Calculated properties

Formula	Space group	Case	Method	Remark	Result
gas-phase reaction Hf(tBu)(OMe)3 → HfH(OMe)3 + Me2C=CH2	-	-	transition-state theory on PBE0-D3(BJ)	not checked against measurements	log10(k∞/s⁻¹) at 200 °C -3.3; log10(k∞/s⁻¹) at 300 °C -0.4; log10(k∞/s⁻¹) at 400 °C 1.7
gas-phase dissociative electron attachment e⁻ + Ge(SMe)4 → Ge(SMe)3 + SMe⁻	-	-	PBE0-D3(BJ)//ωB97X-D3(BJ)	not checked against measurements	thermodynamic threshold energy at 0 K 1.34 eV
amorphous InGaZnO4 of low density (4.75 g/cm³)	-	O atom (neighbours Zn at 2.03 Å (which has 5 O), In at 2.04 Å (4 O), In at 2.13 Å (5 O); 2.52 Å from the defect) at an O vacancy (charge +2; the missing O was bonded to 3 In; nearest metals In at 2.2 Å, In at 2.3 Å, In at 2.6 Å, Ga at 3.3 Å and Zn at 3.7 Å)	LAK ΔSCF on r²SCAN geometries	not checked against measurements; a learned potential made the glass; includes a lasting rearrangement of the glass; without the cell's charged background, about 0.2 eV higher per unit of positive charge	O 1s XPS binding energy shift vs. the mean over O atoms in the defect-free film 0.27 eV
trinickel silicide (Ni₃Si)	Pm3̄m, cubic	V_Si–F complex, relative to the defect-free crystal, F adjacent to 12 Ni, HF as F source and H₂ as by-product, pure Si as reservoir for the removed Si	RPBE on rescaled r²SCAN geometries	not checked against measurements	heat of solution without zero-point correction 5.29 eV